DFT results

formula	space group	functional	remark	energy relative to the composition-weighted average of TaSe2 and TaTe2 in their P-3m1 forms [meV per atom]
trigonal ordered TaTe0.25Se1.75	P3m1, trigonal	HSEsol	doubtful: it includes the strain energy of another functional's geometry	5.930